DFT results

Q: What does DD-r2SCAN + one-dimensional multiphonon theory with HSE06 coupling give for Al on Si's site next to interstitial H in alpha-quartz SiO2 in P3221 (net spin 1 μB at charge -1 and 0 μB at charge -2) (remark: one charge is never the lowest (negative U); the pair isn't bound at some charges; one vibration describes it poorly; the repulsion is overstated; depends on where the coupling is taken; such values missed their lab check badly, and real capture can be far faster)?
A: The electron trapping cross-section at room temperature, direct multiphonon mechanism, trap charge -1 before capture is 1.1e-17 cm².

Q: What does DD-r2SCAN + one-dimensional multiphonon theory with HSE06 coupling give for Ti(Zr) in monoclinic zirconia (net spin 2 μB at charge +2 and 1 μB at charge +1) (remark: the same atoms are lower as another defect; the host also self-traps holes; from an extrapolated curve; such values missed their lab check badly, and real capture can be far faster)?
A: The direct multiphonon hole capture cross-section at room temperature, charge state +1 is 1.3e-17 cm².

Task: estimate the HSE06 + one-dimensional multiphonon theory result for the V(As)–H(i) complex in ZB gallium arsenide (net spin 0 μB at charge 0 and 1 μB at charge -1, in a metastable form at charge 0 and -1) (remark: one charge is never the lowest (negative U); such values missed their lab check badly, and real capture can be far faster).
Answer: electron trapping cross-section at room temperature, direct multiphonon mechanism, trap charge 0 before capture 3.9e-16 cm², electron trapping cross-section at 150 K, direct multiphonon mechanism, trap charge 0 before capture 8.3e-17 cm², electron trapping cross-section at 450 K, direct multiphonon mechanism, trap charge 0 before capture 5.7e-16 cm², electron capture coefficient Cn at room temperature by direct multiphonon capture, initial charge state 0 1.9e-08 cm³/s and apparent activation energy for thermally activated electron capture, from σn(T) near 300 K, capture at charge 0 0.03 eV

Q: What does r2SCAN + one-dimensional multiphonon theory with HSE06 coupling give for Sc on Si's site next to interstitial C in 4H-SiC in P63mc (on the quasi-cubic site of Si, net spin 0 μB at charge +3 and 1 μB at charge +2) (remark: the same atoms are lower as another defect; one charge is never the lowest (negative U); an unsure charge correction; one charge would lose its carrier to a band; the repulsion is overstated; such values missed their lab check badly, and real capture can be far faster)?
A: The direct multiphonon hole capture cross-section at room temperature, charge state +2 is 4.2e-23 cm².

Task: estimate the DD-r2SCAN + one-dimensional multiphonon theory with HSE06 coupling result for O(i) in monoclinic gallium oxide (net spin 1 μB at charge +1 and 0 μB at charge 0) (remark: the host also self-traps holes; from an extrapolated curve; such values missed their lab check badly, and real capture can be far faster).
Answer: direct multiphonon hole capture cross-section at room temperature, charge state 0 6.6e-16 cm²

Q: What does DD-r2SCAN + one-dimensional multiphonon theory with HSE06 coupling give for the Pt(Si)–C(i) complex in silicon-I (net spin 1 μB at charge +1 and 0 μB at charge 0, in a metastable form at charge 0) (remark: the same atoms are lower as another defect; a lower electronic state was found; other routes probably dominate; such values missed their lab check badly, and real capture can be far faster)?
A: The direct multiphonon hole capture cross-section at room temperature, charge state 0 is 9.6e-20 cm².

Q: What does r2SCAN + one-dimensional multiphonon theory with HSE06 coupling give for C on N's site next to interstitial H in beta-Si3N4 in P63/m (on the N site with 3 Si neighbours at a mean 1.74 Å, net spin 1 μB at charge -1 and 0 μB at charge -2, in a metastable form at charge -1) (remark: one charge is never the lowest (negative U); the pair isn't bound at some charges; one vibration describes it poorly; such values missed their lab check badly, and real capture can be far faster)?
A: The electron trapping cross-section at room temperature, direct multiphonon mechanism, trap charge -1 before capture is 7.8e-19 cm².

Q: What does r2SCAN + one-dimensional multiphonon theory with HSE06 coupling give for Ir(In) in bixbyite indium oxide (on the In site with 6 O neighbours at a mean 2.18 Å, net spin 3 μB at charge +3 and 2 μB at charge +2) (remark: one charge would lose its carrier to a band; from an extrapolated curve; other routes probably dominate; such values missed their lab check badly, and real capture can be far faster)?
A: The electron trapping cross-section at room temperature, direct multiphonon mechanism, trap charge +3 before capture is 2.4e-20 cm².

Q: What does HSE06 + one-dimensional multiphonon theory give for Sc(Hf) in o-hafnium oxide in Pca21, no. 29 (net spin 2 μB at charge +1 and 1 μB at charge 0) (remark: the same atoms are lower as another defect; from an extrapolated curve; such values missed their lab check badly, and real capture can be far faster)?
A: The direct multiphonon hole capture cross-section at room temperature, charge state 0 is 2.8e-15 cm², the direct multiphonon hole capture cross-section at 150 K, charge state 0 is 1.6e-15 cm², the direct multiphonon hole capture cross-section at 450 K, charge state 0 is 3.8e-15 cm², the hole capture coefficient Cp at room temperature by direct multiphonon capture, initial charge state 0 is 1.8e-08 cm³/s and the apparent activation energy Eσ for hole capture at charge 0, from the cross-section near 300 K is 0.02 eV.

Task: estimate the HISS + one-dimensional multiphonon theory with HSE06 coupling result for the Zn(Ga)–V(N) complex in hexagonal gallium nitride (net spin 0 μB at charge +2 and 1 μB at charge +1) (remark: one charge is never the lowest (negative U); such values missed their lab check badly, and real capture can be far faster).
Answer: direct multiphonon hole capture cross-section at room temperature, charge state +1 9e-19 cm²

Q: What does r2SCAN + one-dimensional multiphonon theory with HSE06 coupling give for Re(Al) in wurtzite aluminum nitride (net spin 1 μB at charge -1 and 0 μB at charge -2, in a metastable form at charge -1) (remark: a lower electronic state was found; such values missed their lab check badly, and real capture can be far faster)?
A: The electron trapping cross-section at room temperature, direct multiphonon mechanism, trap charge -1 before capture is 1.4e-16 cm².